Calculated properties

Crystal; System; Theory; Remark; log10 of the relative uptake rate on W(110) versus ZnO at 350 °C
bare W(110) versus hydroxylated wurtzite ZnO(0001), with 5.6 bridging OH per nm²; "initial uptake of tetrakis(dimethylamido)hafnium after the inhibitor (dimethylamino)trimethylsilane (100 Pa; a layer with a one-molecule gap in each cell wherever it stays), precursor at 10 Pa"; transition-state theory on rev-vdW-DF2//r²SCAN+rVV10 (no better than guessing on published processes); "this method missed its lab check on sticking probabilities; first steps on ideal surfaces, not a film's selectivity; this approach missed its lab check on selectivity; uptake on W(110) may be too high"; 0.0